DFT results

Np(BH4)3 (Fm-3c) by hybrid DFT (HSE06) -> calculated least direct gap 3.47 eV
BaCaPtSi3 (Fmmm) by DFT (r2SCAN) -> interband ε2 (0.5 eV) 39, interband ε2 (0.75 eV) 32, interband ε2 (1 eV) 17, interband ε2 (1.25 eV) 12, interband ε2 (1.5 eV) 12, interband ε2 (2 eV) 9.0
Sc3Zr3MnTe2 (P-62m) by DFT (r2SCAN) -> unscreened plasma energy of free electrons 2.28 eV, least unscreened plasma energy over polarisations 1.60 eV, lowest plasmon 16.40 eV, sunlight absorbed by an opaque piece 48 %, daylight through a 10 nm film 30 %, width of hyperbolic range 0.00 eV
ordered Rb1.5Na0.5BeH4 (P-3m1) by DFT (r2SCAN) -> field gradient Vzz (Na) 0.102 ×10²¹ V/m², field gradient's asymmetry (Na) 0.00, quadrupole coupling size (Na) 0.257 MHz, highest NQR line (Na) 0.128 MHz, field gradient Vzz (Be) -0.197 ×10²¹ V/m², field gradient's asymmetry (Be) 0.00